Calculated properties

[AM05] orthorhombic perovskite BaTiO3, ε_biaxial = +0.5%, strain plane (001): theoretical widest gap near the Fermi level = 2.370 eV, theoretical gap between filled and empty levels = 2.370 eV; vs measured: BaTiO3 (P4mm): band gap 3.3 eV (n-type)
[PBE+D3] rhombohedral InGa2Al2Sb5 (space group R3m), (11-20) surface plane, film 6.7 angstroms in thickness: electron affinity = 4.43 eV